Calculated properties

At the LAK on r²SCAN geometries level, an O atom (bonded to 1 In, 1 Ga and 2 Zn at 1.83 to 2.56 Å) in amorphous indium gallium zinc oxide with an atomic ratio of In:Ga:Zn = 2:1:1 (pristine, quenched model 4) (remark: such values missed their lab check; a learned potential made the glass; the sign means little, as η is near 1) shows a ¹⁷O NMR quadrupolar coupling parameter C_Q of -2.95 MHz.

At the r²SCAN+rVV10//rev-vdW-DF2 level, the cleavage of one H atom from adsorbed CH3NH to form CH2NH* and H* on the Sc/Si termination of ScSi(010) (axes chosen so that c < a < b) (remark: the same calculation in rev-vdW-DF2 missed its lab check) shows an activation barrier relative to the adsorbed reactant of 1.39 eV.

According to r2SCAN, C2/m β-Ga2O3 with 1.67% H substitution on the O sublattice (9.5×10²⁰ dopants/cm³) (periodic array of neutral dopants, site beside 3 Ga (1 of them tetrahedral), at the undoped r2SCAN lattice, site symmetry m) (remark: not checked against measurements; another form is close in energy, and other methods may prefer it) has an interatomic distance from H averaged over its first nearest neighbors (1NN) of 2.063 Å, a min. NN distance of H of 1.617 Å, a maximum H–ligand bond length of 2.286 Å, a magnitude of the H off-centring from the lattice site of 0.23 Å, an average first-shell distance around the replaced atom in the undoped lattice of 1.909 Å and a direction-averaged linear strain of the lattice at zero stress of 0.204 %.

According to unimolecular rate theory on CCSD(T)//PBE0-D3(BJ), gaseous CO (p = 10 Pa, p(N2) = 100 Pa) (remark: the same calculation in ωB97M-V missed its lab check on main-group rates) has an upper-limit log10 k_tot (k_tot in s⁻¹), single-step unimolecular dissociation, all channels, 100 °C of -140.6, an upper-limit log10 k_tot (k_tot in s⁻¹), single-step unimolecular dissociation, all channels, 200 °C of -109.4, an upper-limit log10 k_tot (k_tot in s⁻¹), single-step unimolecular dissociation, all channels, 300 °C of -89.2 and an upper-limit log10 k_tot (k_tot in s⁻¹), single-step unimolecular dissociation, all channels, 400 °C of -74.9.

At the r²SCAN+rVV10 level, a free-standing (100) film of 6 cation layers cut from antipolar orthorhombic (Pbca) ZrO2 (indexed on a 10.1 × 5.3 × 5.1 Å cell, at -3% biaxial strain, bare) (remark: not checked against measurements) shows a surface formation energy (mean of both faces, relative to the equally strained crystal) of 2.19 J/m^2, a relative energy (unstrained monoclinic P21/c bulk taken as zero) of 673.3 meV per cation, an E_bulk(parent crystal, same strain) − E_bulk(monoclinic P21/c, unstrained) of 100.7 meV per cation and an absolute vacuum-level difference between the two surfaces of 0.01 eV.

At the HSE06 on r²SCAN geometries level, an O atom (bonded to 4 In; 2.84 Å from the defect) at interstitial H (charge -1; as H on metal; nearest metals In at 1.9 Å, In at 2.3 Å, In at 2.7 Å, In at 3.2 Å and Ga at 3.4 Å) in amorphous indium gallium oxide with an atomic In:Ga ratio of 1:1 (remark: such values missed their lab check; a learned potential made the glass; usually not the lowest form at this charge) shows a ¹⁷O NMR quadrupolar coupling parameter C_Q of -1.79 MHz.

According to CCSD(T)//ωB97X-D3(BJ), the gas-phase reaction Al(CH3)3 + SiF(OH)(OSiH3)2 → Al(OSiF(OSiH3)2)(CH3)2 + CH4 (second reactant: a molecular model of a silanol beside a fluoride; surface modeled: silica) (remark: not checked against measurements; the new group bends back onto the metal, which a surface may not allow) has an enthalpy change of the reaction at 298 K of -178.8 kJ mol⁻¹.

At the r²SCAN+rVV10 level, the added Zr atom (originally bonded to 6 F) carrying 1 C2H5 (the surface has 1 F fewer) on β-ZrF4(100) carrying one extra ZrF4 formula unit (periodic surface cell, 1.54 nm² in area) shows a Bader charge on Zr of 2.60 e, a combined Bader charge of the ligands of -0.32 e, a displacement of the Zr atom away from the surface of 0.03 Å, a shortest surface bond of the Zr atom of 2.08 Å and a number of remaining Zr–surface bonds of 4.

At the HSE06 on r²SCAN geometries level, an H atom (neighbours In at 1.83 Å (which has 4 O), In at 2.20 Å (5 O); nearest O at 2.83 and 2.92 Å) at an O vacancy holding one H (charge +1; as H on metal; the missing O was bonded to 3 In; nearest metals In at 2.1 Å, In at 2.3 Å, In at 3.1 Å, In at 3.7 Å and In at 3.9 Å) in am-In2O3 (remark: such values missed their lab check, which had only other elements; a learned potential made the glass; includes a lasting rearrangement of the glass) shows a ²H quadrupolar coupling constant (C_Q) of 0.041 MHz and a ηQ of 0.53.

According to transition-state theory on PBEsol, Cu/Ru(2 ML)/Cu(111) with the overlayer pseudomorphic, single adatom (remark: not checked against measurements; the adatom is partly embedded, or the surface buckles under it; probably depends on the cell's size; the added element's arrangement is assumed; the prefactor is assumed, and may be tenfold off) has an adatom hop rate per path along the easy diffusion direction at 25 °C of 0.014 s⁻¹, an adatom hop rate per path along the easy diffusion direction at 100 °C of 16 s⁻¹, an adatom hop rate per path along the easy diffusion direction at 250 °C of 50000 s⁻¹ and an adatom hop rate per path along the easy diffusion direction at 400 °C of 4.6e+06 s⁻¹.

At the optB88-vdW//r²SCAN+rVV10 level, the reaction [C4H9S]* + Ru(EtCp)2 → EtCp* + [C4H9S]Ru(EtCp) (Ru(EtCp)2 = bis(ethylcyclopentadienyl)ruthenium) at a full inhibitor layer of butanethiol (bound by BuSH → C4H9S* + ½ H2; 5.6 per nm²) on bare (100) face of TiN (1.78 nm² of surface per supercell) (remark: not checked against measurements; from a constrained structure, not a true saddle; its electronic state is in doubt; the reference layer relaxed to a lower form) shows a reaction barrier from the adsorbed state of 7.81 eV.

At the HSE06 level, cubic aluminium phosphide shows an isotropic on-site force constant of Al of 11.4 eV/Å².

At the HISS level, the point defect Fe_{i} in alpha-quartz silicon dioxide in P3_221 (spin magnetic moments of 3 and 2 μB in charge states -1 and -2, respectively, metastable in charge state -2) (remark: such values missed their lab check) shows a vertical defect-to-conduction-band transition energy, initial charge -2 of 2.36 eV and a vertical PL energy, valence band hole captured by the defect at q = -2 of 6.62 eV.

At the r²SCAN+rVV10 level, wz-Al0.75Sc0.25N containing compensating V_cation (2.08% of cation sites) and V_N (2.08% of N sites) (stress-free, Al35Sc12N47 SQS supercell, one configuration) shows a calculated density of 3.298 g/cm^3, an effective polar phonon frequency for E ⊥ c of 615 cm^-1 and an effective polar phonon frequency along c of 480 cm^-1.

According to r²SCAN+rVV10, one adsorbed platinum atom on the (111) surface of Pt (no chemical reaction with the support) (remark: this method missed its lab check; the program warned about an electronic state) has an adatom adsorption energy vs. free atom, sign chosen so that positive means bound of 4.84 eV.

According to HSE06, a-Al2O3/a-InGaZnO4 interface with a nearby oxygen vacancy (d = 5.1 Å from interface 2 into a-InGaZnO4, first shell 2 In / 2 Zn) (remark: one site in one model) has a net spin magnetic moment in charge state +2 of 0.00 Bohr magnetons and a closest Zn···In approach across the vacancy at charge state +2 of 3.54 Å.

At the ωB97M-V//ωB97X-D3(BJ) level, the gas-phase dissociation BHMe → BH + CH3 (remark: not checked against measurements) shows a bond dissociation energy at 0 K of 3.56 eV.

According to r²SCAN with HSE06 band edges, In on Ce's site in ceria (CeO2) in Fm-3m (with the pure elements as reservoirs) (remark: not checked against measurements) has a defect formation energy at mid-gap of 7.76 eV and a stable charge state q at midgap EF of -1 e.

According to PBE0-D3(BJ), the gas-phase reaction PMe2(CF3) → PMe2 + CF3 has a bond dissociation energy at 298 K (as an enthalpy) of 300.0 kJ mol⁻¹ and a reaction entropy ΔSr (298 K, 1 bar) of 184 J/(mol K).

According to r²SCAN ΔSCF, an O atom (of a hydroxyl; neighbours In at 2.18 Å (which has 3 O), In at 2.38 Å (6 O), In at 2.42 Å (5 O); H at 0.969 Å; 0.97 Å from the defect) at interstitial H (charge -1; as a hydroxyl; nearest metals Ga at 2.6 Å, In at 2.7 Å, In at 2.7 Å, In at 2.9 Å and Zn at 3.0 Å) in amorphous InGaZnO4 with a low mass density of 5.24 g cm⁻³ (remark: a learned potential made the glass; metals trap two of the electrons, and in HSE06 such forms are almost never as stable as charge +1; includes a lasting rearrangement of the glass; without the cell's charged background, about 0.2 eV higher per unit of positive charge) has an O 1s XPS binding energy shift vs. the mean over O atoms in the defect-free film of 0.96 eV.

According to RPBE, a lone Sb ad-atom on Mo(110) (remark: the same calculation in r2SCAN+rVV10 missed its lab check on barriers) has an adatom migration barrier for hopping in the most favorable direction of 0.544 eV.

At the rev-vdW-DF2 level, the reaction H2* + Br* → HBr* + H* on Si-terminated tetragonal WSi2(112) shows a H–H distance at the transition state (breaking bond) of 1.02 Å, a length of the forming H-Br bond in the transition state of 1.71 Å, an imaginary frequency of the transition state (magnitude, rigid slab) of 322 cm^-1, a Bader charge on the adsorbate in the transition state (net) of -0.57 e and a ZPE(TS) − ZPE(reactant state) of 0.00 eV.

At the CCSD(T)//ωB97X-D3(BJ) level, dissociative attachment of an electron to an isolated Ga(OH) molecule yielding OH⁻ and atomic Ga (remark: not checked against measurements) shows a reaction threshold energy from thermochemistry at 0 K of 2.93 eV.

At the harmonic transition-state theory on rev-vdW-DF2 level, the reaction CH3CH(CH3)NCHCHO* + O* → CH3CH(CH3)NCHCO* + OH* on Ni(111) (remark: this method missed its lab check on barriers) shows a common logarithm of the rate constant of the forward reaction in s⁻¹ per site, at 200 °C and unit coverages of 2.1, a common logarithm of the rate constant of the forward reaction in s⁻¹ per site, at 300 °C and unit coverages of 4.0, a common logarithm of the rate constant of the forward reaction in s⁻¹ per site, at 400 °C and unit coverages of 5.4 and a log10 of the reverse reaction rate per site in s⁻¹ at unit coverages and 300 °C of 3.3.

According to rev-vdW-DF2, CH3CCH on Al/Rh-terminated RhAl(110) (remark: this method missed its lab check) has an adsorbate binding energy (negative = attractive) of -2.31 eV and an E_form using CH4 gas and H2 gas as references of 2.52 eV.

According to ωB97M-V//ωB97X-D3(BJ), the vapor-phase ligand metathesis of SnCl4 with Si2H6 giving SnHCl3 and SiH3SiH2Cl (remark: not checked against measurements) has an enthalpy change of the reaction at 298 K of -18.2 kJ mol⁻¹, a Gibbs free energy of reaction at 100 °C and 1 bar of -28.7 kJ mol⁻¹, a Gibbs free energy of reaction at 200 °C and 1 bar of -31.6 kJ mol⁻¹, a Gibbs free energy of reaction at 300 °C and 1 bar of -34.5 kJ mol⁻¹ and a Gibbs free energy of reaction at 400 °C and 1 bar of -37.5 kJ mol⁻¹.

At the DD-PBE0 on r²SCAN geometries level, an extra Mg atom in organosilicate glass (SiCOH) with one methyl group to three Si (charge state +2, averaged over cells) (remark: not checked against measurements; the glass is a bond-switching model) shows an energy barrier to migrate 10 Å from the most stable site of 1.74 eV.

According to ωB97M-V//ωB97X-D3(BJ), the vapor-phase ligand metathesis of GeCl4 with SiH2I2 giving GeCl3I and SiH2ClI (remark: not checked against measurements) has an enthalpy change of the reaction at 298 K of -21.9 kJ mol⁻¹, a Gibbs free energy of reaction at 100 °C and 1 bar of -28.4 kJ mol⁻¹, a Gibbs free energy of reaction at 200 °C and 1 bar of -30.0 kJ mol⁻¹, a Gibbs free energy of reaction at 300 °C and 1 bar of -31.6 kJ mol⁻¹ and a Gibbs free energy of reaction at 400 °C and 1 bar of -33.2 kJ mol⁻¹.

At the ωB97M-V//ωB97X-D3(BJ) level, the gas-phase reaction MoO2Br2 + Si(OOH)(OSiH3)3 → MoO2(OOSi(OSiH3)3)Br + HBr (second reactant: a molecular model of a hydroperoxide; surface modeled: silica) (remark: another of the model's groups binds in the highest saddle, which may lie too low) shows an Eckart tunnelling factor κ at 100 °C for the highest TS of 1.4, an Eckart tunnelling factor κ at 200 °C for the highest TS of 1.3, an Eckart tunnelling factor κ at 300 °C for the highest TS of 1.2 and an Eckart tunnelling factor κ at 400 °C for the highest TS of 1.1.

According to r²SCAN+rVV10, the band of the Si-Cl stretch of Cl bonded to Si (2 modes per cell) at the reacting site after the step SiH2Cl2(g) → SiH2Cl* + Cl* (at the two atoms of one dimer (bare Si and bare Sn)) on (2×1) Si(001) with H termination everywhere else (computational cell 2.4 nm² in area) (remark: the product may have lower forms) has a d_avg of the bonds involved in the stretching mode of 2.071 Å and a k∥ (Cartesian, interatomic, along the bond) of 14.0 eV/Å².

At the r²SCAN-D4//ωB97X-D3(BJ) level, gaseous MoOCl(OiPr) (name: chloro(isopropoxo)oxomolybdenum) (remark: not checked against measurements) shows a vertical ionization energy of 8.09 eV, an adiabatic ionisation energy of 7.71 eV, a vertical electron affinity (VEA) of 1.17 eV, an adiabatic electron affinity (AEA) of 1.34 eV and an E(neutral) − E(anion) at the anion's equilibrium geometry of 1.46 eV.

At the binary-encounter-Bethe (BEB) theory on Hartree-Fock orbitals with an ωB97M-V threshold level, gaseous MnH(CO)2 (name: dicarbonylhydridomanganese) (remark: not checked against measurements; Hartree-Fock's electronic state may differ from DFT's; a ground state's spin is unsure) shows a total ionisation cross section σ_ion for 8 eV electrons of 0.0993 Å², a total ionisation cross section σ_ion for 10 eV electrons of 0.362 Å², a total ionisation cross section σ_ion for 12 eV electrons of 0.831 Å², a total ionisation cross section σ_ion for 15 eV electrons of 1.55 Å², a total ionisation cross section σ_ion for 20 eV electrons of 2.85 Å² and a total ionisation cross section σ_ion for 30 eV electrons of 5.43 Å².